{"compound": "Cd3SiO5(0 0 1) surface", "space_group": "P4/nmm", "system": "outermost layer a half-occupied layer of Cd, subsurface O, from the bulk band edges", "method": "r2SCAN meta-GGA", "electron affinity [eV]": 3.39}
{"compound": "CsV(SO4)2", "space_group": "P-3", "system": "(0001) surface, ending in half a plane of Cs over O, from the bulk band edges", "method": "HSE06 hybrid DFT", "electron affinity [eV]": 1.89}
{"compound": "NaLiCO3", "space_group": "P1", "system": "(001) surface, ending in Li over 2 Li, from the bulk band edges", "method": "r2SCAN meta-GGA", "electron affinity [eV]": 0.56}
{"compound": "Ba7Fe(BO3)6(0 0 1) surface", "space_group": "P-1", "system": "outermost layer Ba, subsurface 3 O, from the bulk band edges", "method": "r2SCAN meta-GGA", "electron affinity [eV]": 3.32}
{"compound": "RbMgCl3(10-11) surface", "space_group": "P63/mmc", "system": "outermost layer RbCl2 (out of RbCl3), subsurface RbCl, from the bulk band edges", "method": "HSE06 hybrid DFT", "electron affinity [eV]": 1.01}
{"compound": "Mg6NiO8(1 0 0) surface", "space_group": "Fm-3m", "system": "outermost layer O, subsurface Mg4O2, from the bulk band edges", "method": "HSE06 hybrid DFT", "electron affinity [eV]": 3.39}
{"compound": "MgMo2O7", "space_group": "P21/c", "system": "(001) surface, ending in O over half a plane of O and Mo, from the bulk band edges", "method": "r2SCAN meta-GGA", "electron affinity [eV]": 5.19}
{"compound": "Ba2InSbO6(1 1 0) surface", "space_group": "Fm-3m", "system": "outermost layer 2 O, subsurface Ba2InSbO2, from the bulk band edges", "method": "HSE06 hybrid DFT", "electron affinity [eV]": 4.54}
{"compound": "Bi2CoO3(SO4)", "space_group": "Pbcm", "system": "(0 1 0) slab, outermost layer BiO, subsurface 2 O, from the bulk band edges", "method": "HSE06 hybrid DFT", "electron affinity [eV]": 1.88}
{"compound": "RbTmS2(10-11) surface", "space_group": "R-3m", "system": "outermost layer a half-occupied layer of Rb, subsurface S, from the bulk band edges", "method": "HSE06 hybrid DFT", "remark": "4f levels left out", "electron affinity [eV]": 1.53}
{"compound": "CuZn3O(PO4)2", "space_group": "C2/m", "system": "(110) surface, ending in O over O, from the bulk band edges", "method": "r2SCAN meta-GGA", "electron affinity [eV]": 5.83}
{"compound": "LaCoSeO6", "space_group": "P312", "system": "(10-10) surface, ending in LaO2 over Se, from the bulk band edges", "method": "r²SCAN+U", "electron affinity [eV]": 1.52}